DFT results

r2SCAN+rVV10 run on adsorbate-free GaSb(110), etch step *SbH2 + *SbH → *Sb + SbH3(g) (SbH3 forming from SbH2 and a neighbouring SbH; once the site has reacted with 3 HBr), cell area 1.58 nm² (remark: its k-points omit Γ, so the gap may be too wide; the initial surface may have a lower form) finished: pre-reaction highest occupied energy level of the slab with respect to vacuum = -5.57 eV, vacuum-aligned LUMO level of the starting slab = -4.26 eV